MoO4Sn (space group Cmmm), +1.5% biaxial strain in the (001) plane; PBE; first-shell Sn bond distance (max.) 2.144 Å; strain along the (001) plane normal -0.988 %